First-principles data

slab model of the tetragonal Hf0.5Zr0.5O2 (110) surface (P42/nmc, free-standing, 6 cation layers), alternating Hf/Zr planes, 2 F substituting for each of 1 O per 26 Å² per side, indexed to a 3.6 × 3.6 × 5.2 Å cell | r²SCAN+rVV10 (remark: not checked against measurements; it may have no barrier to the lower form; only metastable) | avg. cation Bader charge, cation layer no. 1 from higher-vacuum-level surface: 2.68 e | avg. cation Bader charge, cation layer no. 2 from higher-vacuum-level surface: 2.67 e | avg. cation Bader charge, cation layer no. 3 from higher-vacuum-level surface: 2.67 e | avg. cation Bader charge, cation layer no. 4 from higher-vacuum-level surface: 2.68 e | avg. cation Bader charge, cation layer no. 5 from higher-vacuum-level surface: 2.67 e | avg. cation Bader charge, cation layer no. 6 from higher-vacuum-level surface: 2.68 e
unsupported 5-cation-layer (010) slab cleaved from ferroelectric o-ZrO2 (Pca21), bulk P ∥ c, clean slab | r²SCAN+rVV10 (remark: not checked against measurements; it may have no barrier to the lower form; only metastable) | avg. cation Bader charge, cation layer no. 1 from higher-vacuum-level surface: 2.61 e | avg. cation Bader charge, cation layer no. 2 from higher-vacuum-level surface: 2.66 e | avg. cation Bader charge, cation layer no. 3 from higher-vacuum-level surface: 2.67 e | avg. cation Bader charge, cation layer no. 4 from higher-vacuum-level surface: 2.67 e | avg. cation Bader charge, cation layer no. 5 from higher-vacuum-level surface: 2.60 e
unsupported 8-cation-layer (101) slab cleaved from ferroelectric o-HfO2 (Pca21), polar c axis, 1 O replaced by N on the positive surface and 1 by F on the negative surface per 36 Å² cell | r²SCAN+rVV10 (remark: not checked against measurements) | mean Bader charge of the cations in cation layer 1 from the face the polarization points toward: 2.52 e | mean Bader charge of the cations in cation layer 2 from the face the polarization points toward: 2.60 e | mean Bader charge of the cations in cation layer 3 from the face the polarization points toward: 2.64 e | mean Bader charge of the cations in cation layer 4 from the face the polarization points toward: 2.66 e | mean Bader charge of the cations in cation layer 5 from the face the polarization points toward: 2.66 e | mean Bader charge of the cations in cation layer 6 from the face the polarization points toward: 2.66 e